Simulation summary

r²SCAN gives Zn2Ni5As in No. 139 an elastic constant (C11) of 246 GPa, an elastic constant (C12) of 141 GPa, an elastic constant (C13) of 164 GPa, an elastic constant (C33) of 228 GPa, an elastic constant (C44) of 88.5 GPa and an elastic constant (C66) of 91.3 GPa.